Within HISS+SOC, a freestanding sheet of CdI2 (space group P-3m1) (N = 2 layers) is found to have an ionization potential (IP) of 6.94 eV.
Within HISS, a freestanding sheet of Hf3PtS8 is found to have an ionization potential (IP) of 7.22 eV.
A (010) slab of Ag2HgGeSe3Te (space group Cm) (4.2 Å thick layer) was studied in HSE12, where its ionization potential (IP) equals 6.40 eV.
Within r2SCAN, a (110) slab of Zn2SeTe (space group I-42d) (14.5 Å thick layer) is found to have an ionization potential (IP) of 5.66 eV.
Within HSE06, a (100) slab of SrBe2N2 (space group I4/mcm) (11.2 Å thick layer) is found to have an ionization potential (IP) of 5.29 eV.
A (11-20) slab of LaFeO3 (space group R-3c) (10.9 Å thick layer) was studied in HSE06 (remark: doubtful), where its ionization potential (IP) equals 4.83 eV.
Within LDA, a (110) slab of NaAuC2 (space group P4/mmm) (5.3 Å thick layer) is found to have an ionization potential (IP) of 5.70 eV.
Within PBEsol, a (100) slab of MgSeO4 (space group I-4) (10.8 Å thick layer) is found to have an ionization potential (IP) of 8.46 eV.